First-principles data

- (1 1 0)-oriented Rb2CuCl2Br2 surface [Cmce], 9.8 Å thin film: LDA+U (remark: doubtful) magnetic moment 0.14 μB per atom
- (1 1 0)-oriented LaRhGe surface [I41md], 6.1 Å thin film: DFT-PBEsol work function 2.49 eV
- MgAgSn [I4/mmm], neutral B interstitial, 30-atom cell, from the pure elements: mBEEF (remark: doubtful: it includes the strain energy of another functional's geometry) formation energy 2.55 eV
- KMg2Cd2As3 [R-3m]: PET-MAD-S 1.6 (machine-learned potential) bulk modulus 40 GPa
- (0001)-oriented Au2Ga2Sb surface [P63/mmc], 12.8 Å thin film: PET-OMat-S (machine-learned potential) surface energy 0.46 J/m²
- Ga4AlAs5 [I-4], substitutional Pb impurity at the Al site, 1 out of 4: DFT-r2SCAN (remark: doubtful) substitution energy 2.21 eV
- normal spinel NiAl2O4, substitutional Co impurity at the Ni site, dopant: Co, 25%: AM05 spin polarisation near the Fermi level -99.86 %, net spin moment of the cell 9 μB, largest spin moment on one atom 2.644 μB
- ScBiTe3 [R3m]: rev-vdW-DF2 hole mass (harmonic mean over directions) 0.904 m_e
- Tl2PbHfS4 [C2/c], neutral missing Tl atom, 32-site supercell, all Δμ = 0 relative to the elemental phases: DFT-PBEsol formation energy 1.22 eV
- Pd2SbTe3 [P-3], substitutional Nb impurity at the Sb site, 1 out of 6: DFT-HSE06 density of states within about 0.4 eV of the Fermi level 0.391 states/eV per atom
- Au5AgSi [P4/mmm], neutral Ag self-interstitial, 28 atoms/cell: DFT-PBEsol density of states within about 0.4 eV of the Fermi level 0.289 states/eV per atom
- Sr9LaPd4In2 [C2/m], widely separated impurity pair: DFT-PBEsol density of states within about 0.4 eV of the Fermi level 0.648 states/eV per atom
- Mg2HgSe3 [Cc], Tl substituting for Hg, 1 in 6: Hartree-Fock largest spin moment on one atom 0.277 μB
- AgNCO [P21/m], Sb substituting for Ag, 1 in 8: r2SCAN+D3(BJ)-ATM net spin moment of the cell 2 μB, largest spin moment on one atom 0.479 μB
- Ta11Nb [C2/m]: DFT-HSE06 density of states within about 0.4 eV of the Fermi level 1.107 states/eV per atom
- Sc3CuO [Cmcm], (110) surface, 9.4 Å film: DFT-r2SCAN work function 3.14 eV
- AuAgBiSe3 [P21/m]: DFT-PBEsol density of states within about 0.4 eV of the Fermi level 0.393 states/eV per atom
- ScInCr2O8 [P-3m1]: vdW-DF-cx (remark: doubtful) electron effective mass 1.30 electron masses
- W3Mo2S10, sheet: BLYP ionization energy 5.47 eV
- Cu2Ti3CrS8 [R-3m], substitutional Sb impurity at the S site (next to 1 Cu and 3 Ti), 1 out of 16: DFT (LDA) (remark: not the ground state; doubtful: it includes the strain energy of another functional's geometry) substitution energy 3.00 eV
- Pd4AuCu [P4/mmm], (110) surface, 11.7 Å film: r2SCAN+SOC work function 5.13 eV
- Sc2Nb3Ge3 [Amm2], As substituting for Ge (site 2 of 4), 1 in 12: r2SCAN-L (remark: doubtful: it includes the strain energy of another functional's geometry) substitution energy -0.45 eV
- CuMnZrS4 [Imma], neutral Mn-on-Zr antisite, 28-atom cell: GAM density of states within about 0.4 eV of the Fermi level 0.362 states/eV per atom, spin polarisation near the Fermi level 89.96 %, net spin moment of the cell 19 μB, largest spin moment on one atom 4.028 μB
- RbTlS5 [Cm], Cl substituting for S (site 3 of 3), 1 in 20: DFT-HSE06 calculated widest gap near the Fermi level 1.187 eV, calculated gap between filled and empty levels 1.187 eV, net spin moment of the cell 1 μB, largest spin moment on one atom 0.222 μB